Fe17O18 (space group P-1) was studied in r2SCAN+U, where its maximum magnetic moment on an individual atom equals 3.91 Bohr magnetons, its magnetization equals 0.00 T and its magnetic energy difference ΔE = E_other − E_FM (lowest-energy other order) equals -46 meV per magnetic atom. MnSiB (space group P2_1/m, No. 11) was studied in r2SCAN (remark: the magnetic order is undecided), where its maximum magnetic moment on an individual atom equals 0.58 Bohr magnetons, its magnetization equals 0.00 T, its magnitude of the spin polarization at the Fermi level equals 0.00 % and its magnetic energy difference ΔE = E_other − E_FM (lowest-energy other order) equals -4 meV per magnetic atom.